DFT results

Q: What does HSE give for C interstitial (C_i) near the interface, nitrided SiO$_{2}$ on 4H-SiC polar faces (5.5 Å into the amorphous SiO2 from interface 1, the Si face, (0001), of 4H-SiC against nitrided SiO2, bonded to 1 O + 1 Si at charge +2, bonded to 1 O + 2 Si at charge -1) (remark: one site in one model)?
A: The net spin moment (charge state +1) is 1 μB, the length of the C atom's shortest bond, to O (charge state +1) is 1.210 Å, the intrinsic atomic orbital (IAO) charge of the C atom (charge state +1) is 0.11 e and the largest Hirshfeld spin of one atom, on C (charge state +1) is 0.61 μB.